| Formula | Space group | Functional | Result |
|---|---|---|---|
| HfCe2O6 | No. 164 | GGA-PBEsol | volume 12.3 Å^3/atom |
| PbTiCl6 | R3 | PBE+D3(BJ) | calculated bandgap energy 2.02 eV |